We ran r2SCAN+D3(BJ)-ATM on TiSi3C4 (space group Cm, #8) and found that its V/N is 10.9 Å3/atom. We ran N12 on Mg2ZnHgSi4As8 (space group Pm, #6) and found that its V/N is 22.8 Å3/atom. When Ti2NbTe6 (space group C2/m, #12) is calculated with optB88-vdW, the V/N is 29.3 Å3/atom. We ran DFT (r2SCAN) on Ca2Rh2Sb (space group C2/c) and found that its V/N is 21.9 Å3/atom. When SiSbSe3 (space group R-3, #148) is calculated with rev-vdW-DF2, the V/N is 26.4 Å3/atom. When CsSrSb (space group P4/nmm, #129) is calculated with DFT (r2SCAN), the V/N is 48.4 Å3/atom. We ran MACE-MPA-0+D3(BJ) (machine-learned potential) on In2PAs (space group Pmc21) and found that its V/N is 27.2 Å3/atom. We ran DFT (PBEsol) on Ti4Mo3 (space group Cm, #8) and found that its V/N is 15.7 Å3/atom. We ran DFT (PBEsol) on TaCoNi (space group I4mm, #107) and found that its V/N is 12.7 Å3/atom. When Ag2Cu7 (space group I4/mmm, #139) is calculated with MACE-MPA-0 (machine-learned potential), the V/N is 13.4 Å3/atom. When Fr2Ag4Cu2Te3S (space group Cm, #8) is calculated with PET-MAD-S 1.6 (machine-learned potential) (remark: doubtful: it relaxed to a cell whose proportions differ from the given one's by over 8%), the V/N is 36.2 Å3/atom. When TiSn2Se6 (space group C2/m, #12) is calculated with rev-vdW-DF2, the V/N is 24.8 Å3/atom. When MnPd3Pt2 (space group C2, #5) is calculated with DFT (r2SCAN) (remark: not the ground state), the V/N is 15.0 Å3/atom. When VCu2Ni (space group I-4m2, #119) is calculated with DFT (r2SCAN), the V/N is 11.7 Å3/atom. We ran DFT (r2SCAN) on Al4GaN3As2 (space group P1) and found that its V/N is 14.5 Å3/atom. We ran r2SCAN+rVV10 on CuInSTe (space group Cc, #9) and found that its V/N is 25.0 Å3/atom.